First-principles data

According to SCAN+rVV10, TaHfW4Mo2 (P-4m2, no. 115) (remark: doubtful: it includes the strain energy of another functional's geometry) has an enthalpy of formation of -0.07 eV atom⁻¹.